formula; space group; system; method; remark; result; experimental value
La2AsSe; P4/mmm; -; r2SCAN+rVV10; -; mean atomic volume 28.7 Å3/atom; -
Mg2YGe2; P4/mmm; (113) surface; r2SCAN meta-GGA; -; surface energy per unit area 0.97 J/m2; -
Ga27SbAs26; F-43m; -; HSE06 hybrid DFT; -; calculated band gap 1.27 eV; -
Sc2Au3; I4/mmm; (110) surface; r2SCAN meta-GGA; -; surface energy per unit area 1.18 J/m2; -
MnCa15S16; Im-3m; -; r2SCAN meta-GGA; -; ΔH_f -2.36 eV per atom; -
Ca2Ir2Zn; Immm; no spin; r2SCAN meta-GGA; -; "ρ_calc 8.62 g/cm^3; E_coh 4.47 eV per atom; DOS at E_F 0.728 per eV per atom"; -
Ta2Zn3O8; C2/c; -; r2SCAN meta-GGA; -; magnetic moment 0.00 μB/atom; -
Li2RhIn; F-43m; (331) surface; r2SCAN+rVV10; -; surface energy per unit area 1.20 J/m2; -
HfSi31; I-43m; (321) surface; r2SCAN meta-GGA; may be polar; surface energy per unit area 1.49 J/m2; -
YGeI; P-3m1; -; r2SCAN+rVV10; -; "ρ_calc 5.43 g/cm^3; decomposition energy (negative if stable) 85 meV atom⁻¹; E_coh 4.41 eV per atom; DOS at E_F 0.33 per eV per atom"; -
Si31P; I-43m; -; r2SCAN meta-GGA; -; mean atomic volume 20.0 Å3/atom; -
CuBa2O2I; R-3m; -; r2SCAN+rVV10; -; calculated smallest direct gap 2.40 eV; -
AlB2-type ZrB2; P6/mmm; (10-11) surface; r2SCAN+rVV10; -; E_vac − E_F 4.17 eV; ZrB2 (P6/mmm): work function 3.6 eV (thermionic emission)
Zn16AsS15; I-43m; -; HSE06 hybrid DFT; -; ΔH_f -0.87 eV per atom; -
β-V2O5; -; -; r2SCAN+rVV10; -; ΔH_f -2.49 eV per atom; V2O5 (Pmmn): formation enthalpy -373 kcal/mol (298 K)
β-MoB2; R-3m; (01-15) surface; r2SCAN+rVV10; -; surface energy per unit area 3.25 J/m2; -
AuScGe; P6_3mc; (10-11) surface; r2SCAN meta-GGA; -; surface energy per unit area 1.37 J/m2; -
Zr2ON2; C2/m; Sc-for-Zr substitution; r2SCAN meta-GGA; -; "full width at half maximum of the defect emission at room temperature 0.47 eV; Huang-Rhys factor of the defect 9.1"; -
BiZn16S15; I-43m; no spin; r2SCAN meta-GGA; -; ΔH_f -0.85 eV per atom; -
Mg26CuO27; I4/mmm; -; HSE06 hybrid DFT; -; calculated band gap 3.27 eV; -
ordered ZnSe0.0625S0.9375; I-43m; (110) surface; r2SCAN meta-GGA; -; surface energy per unit area 0.53 J/m2; -
Ga2Mg2Ac; P4/mmm; -; r2SCAN meta-GGA; -; "ρ_calc 5.65 g/cm^3; E_coh 2.98 eV per atom; DOS at E_F 0.48 per eV per atom"; -
OsW2B2; Pnnm; (110) surface; r2SCAN+rVV10; -; E_vac − E_F 4.90 eV; -
Co2CaSi2; I4/mmm; (103) surface, no spin; r2SCAN+rVV10; -; surface energy per unit area 1.82 J/m2; -